Calculated properties

compound; symmetry; case; functional; remark; result; measured
V₂ZrN; Cmmm; -; MACE-MPA-0 (machine-learned potential); doubtful: the cell is unstable against strain in DFT; "polycrystalline shear modulus in the Voigt-Reuss-Hill approximation 44.31 GPa; modulus of elasticity (Hill average) 120.8 GPa; ν_H 0.363; isotropic aggregate V_P 5.751 km/s; isotropic aggregate V_S 2.666 km/s; Θ_D (elastic) 372.8 K"; -
K2Ba2BiSb; P-4m2; -; HSE06; -; computed band gap 1.5 eV; -
BaLu₂O₄; Fd-3m; -; r2SCAN; -; V/N 17 Å3/atom; -
Ga₃AlAs₂P₂; Cmm2; -; mBJ; -; computed band gap 2.0 eV; -
ordered Ga₀.₂Al₀.₈P; R3m; -; PBEsol; -; formation energy from the elements -0.5 eV atom⁻¹; -
Ba₂Li₂CoO₂Se₂; I4/mmm; -; HSE06; -; magnetic moment per atom 0.3 Bohr magnetons per atom; -
Si₂CSn; Fmm2; -; HSE06; -; V/N 18 Å3/atom; -
AgAlS₂; P3m1; (0001) in-plane biaxial strain of +3%; HSE06; -; computed smallest valence-to-conduction band gap at the same k-point 3.029 eV; unstrained AgAlS2 (chalcopyrite, I-42d): band gap = 3.13 eV